DFT results

1. CaZn4Si3 (space group P4/mmm), neutral Zn vacancy, 32-atom cell, from the pure elements: DFT-r2SCAN formation energy 0.42 eV
2. MoSCl3 (space group P-1), O substituting for Cl (site 2 of 3), 1 in 24: DFT (LDA) (remark: doubtful) calculated largest energy gap near the Fermi level 0.531 eV
3. Mn5Si3-type Zr5Si3 (space group P6_3/mcm), Cr replacing Zr (8-fold site), 1 in 20: DFT-r2SCAN mean density of states in a window of roughly ±0.4 eV centred on E_F 0.526 states/eV per atom
4. LaAt3, Se replacing At (2-fold site) in a sheet, 1 in 24: DFT (LDA) (remark: doubtful: it includes the strain energy of another functional's geometry) substitutional energy 1.31 eV
5. AuCuSn3 (space group P-1): PET-OMat-S (machine-learned potential) bulk modulus K 61 GPa
6. Ti2MoAu (space group Fm-3m): optB88-vdW calculated electronic band gap 0.00 eV
7. Ti2Sn3S4Se6 (space group Cm): vdW-DF-cx calculated electronic band gap 0.22 eV
8. (10-10) Mg2Ga surface (space group P-62m), 20.1 Å film: v2-sregTM mean density of states in a window of roughly ±0.2 eV centred on E_F 0.318 states/eV per atom